Simulation summary

Calculations on trigonal ordered InSe0.75S0.25 [P3m1] (biaxial ε∥ = -1.2%, (0001) plane) with PBE+D3(BJ) yield an out-of-plane strain ε⊥ for the (0001) orientation of 0.910 %.
Calculations on Co2GeSi [P21] with LDA yield a volume per atom of 10.9 Å³ per atom.